{"compound": "(010) PdNiSi2 surface", "space_group": "Pmn2_1, No. 31", "system": "thickness t = 16.1 Å", "method": "RPBE", "remark": "doubtful: it includes the strain energy of another functional's geometry", "specific surface energy [J/m²]": 1.41}
{"compound": "(11-20) ilmenite LiNbO3 surface", "system": "thickness t = 5.2 Å", "method": "SevenNet-l3i5 (machine-learned potential)", "specific surface energy [J/m²]": 0.46}
{"compound": "(11-20) ScGaO3 surface", "space_group": "R3c, No. 161", "system": "thickness t = 5.2 Å", "method": "DFT (PBEsol)", "specific surface energy [J/m²]": 1.31}
{"compound": "(010) PdNiGe2 surface", "space_group": "P2_1/m, No. 11", "system": "thickness t = 5.3 Å", "method": "PET-OMat-S (machine-learned potential)", "specific surface energy [J/m²]": 1.09}